First-principles data

According to r2SCAN+D3(BJ)-ATM, a sheet of CdTeMoO6 [P-421m] (1 layer) has a hole mass (harmonic mean over directions) of 3.571 m_e.
According to PBE+D3(BJ), O3Sn2Zn [P2_1/m, no. 11] has an energy of formation of -1.23 eV/atom.
According to SCAN, the (10-10) face of C3Ta2Zr [P-3m1, no. 164] (slab thickness = 5.5 Å) has a work function of 4.59 eV.
According to PBE, the (010) face of As6GaIn5 [Cm, no. 8] (slab thickness = 6.5 Å) has an ionization energy of 4.89 eV.
According to LDA, the (010) surface of K2Au2GeSe4 [Fddd] (10.5 Å film) has a computed band gap of 1.38 eV.
At the PBEsol level, diamond cubic elemental silicon shows a computed band gap of 0.48 eV. Experimentally, Si (Fd-3m) has a band gap of 1.12 eV (adamantine, 300 K).
According to PBEsol, the (010) face of BaPbS4Sn2 [C2/m, no. 12] (slab thickness = 6.3 Å) has a computed smallest direct gap of 0.652 eV.
At the rev-vdW-DF2 level, a silicon dopant on a boron site (site 2 of 2) in boron nitride [P-6m2, no. 187] (on 1 of 18 sublattice sites) shows a lattice constant a of 2.526 Å, a lattice constant c of 6.342 Å, a mean distance from the doped site to its 3 nearest neighbours of 1.677 Å and a change in volume per atom of -0.899 %.
According to r2SCAN, an antimony dopant on a selenium site (site 1 of 3) in ordered CdS0.5Se0.5 [P3m1, no. 156] (on 1 of 9 sublattice sites) (remark: doubtful: the moment doesn't fit the electron count, so bands are partly filled on this k-mesh) has a computed widest gap near the Fermi level of 0.382 eV and a computed gap between filled and empty levels of 0.000 eV.
According to PBEsol, ordered Hf0.5Ti0.5O2 [P4/nbm, no. 125] has a density of 7.859 g/cm³, a mean distance to the nearest neighbour of 1.916 Å, a lattice constant a of 5.028 Å, a lattice constant c of 4.854 Å and a mean distance from Ti to its 8 nearest neighbours of 2.181 Å. As measured, Hf0.5Ti0.5O2 (Pbcn) has a density of 7.21 g/cm³.
At the r2SCAN+D3(BJ) level, the (10-10) face of wurtzite aluminium nitride [P6_3mc, no. 186] (slab thickness = 10.7 Å) shows an electron affinity of 2.58 eV. When AlN (wurtzite, P63mc) is measured, the electron affinity is 1.9 eV (298 K).
At the HSEsol level, ordered GaAs0.4Sb0.6 [Imm2, no. 44] shows a computed smallest direct gap of 0.535 eV.